{"compound": "ZnCdIn4S8", "space_group": "F-43m", "method": "revTPSS", "remark": "doubtful: it includes the strain energy of another functional's geometry", "energy relative to the composition-weighted average of ZnIn2S4 and CdIn2S4 in their Fd-3m forms [meV per atom]": 6.866}